| Crystal | Symmetry | Case | Theory | Result | lab value |
|---|---|---|---|---|---|
| Pb2Ge2STe3 | R3m | +1.2% (0001) biaxial strain | r²SCAN | wavenumber of the lowest-lying optical phonon at the Brillouin zone centre (negative if imaginary) 22.65 cm^-1 | - |
| zinc-blende beryllium sulfide | - | +2% (111) biaxial strain, out-of-plane dimension fixed | HSE06 | calculated band gap 4.15 eV | unstrained BeS (F-43m): band gap 5.5 eV |